First-principles data

| formula | space group | system | method | result |
|---|---|---|---|---|
| Bi3ScS6 | P21/m | - | HSE06 hybrid DFT | calculated minimum direct band gap 1.71 eV |
| GeAs<sub>3</sub>Se<sub>6</sub> | R3 | (01-18) facet | r²SCAN+rVV10 | surface energy 0.22 J m-2 |